Calculated properties

crystal; space group; system; theory; remark; result
In4GaAlAs6; Pm; neutral H interstitial, 24-atom cell, from the pure elements; OFR2; doubtful: it includes the strain energy of another functional's geometry; ΔE_f 1.27 eV
CaPtAl2; R3m; (11-20) surface, 8.6 Å film; r²SCAN; -; vacuum work function 3.89 eV
orthorhombic As2Ga3InP2; Pmm2; neutral vacant As site (next to 4 Ga), 32-atom supercell; PBEsol; -; theoretical energy gap between occupied and unoccupied states 0.000 eV
SnZr2MoS8; C2/m; -; v2-sregTM; -; N(E) within ~0.4 eV of E_F 0.392 states/eV per atom
orthorhombic Al3MoTi2; Cmmm; -; r2SCAN+SOC; doubtful: it includes the strain energy of another functional's geometry; E_form -0.39 eV per atom
Y2Pd2In; P4/mbm; -; r2SCAN+SOC; doubtful; N(E) within ~0.2 eV of E_F 0.443 states/eV per atom
anti-CdI2-type Ti2O; P-3m1; W substituting for Ti, 1 in 18; TM; doubtful: it includes the strain energy of another functional's geometry; substitutional energy 2.49 eV
orthorhombic Co4Fe4NiPt; Amm2; -; PBEsol; -; theoretical E_g 0.00 eV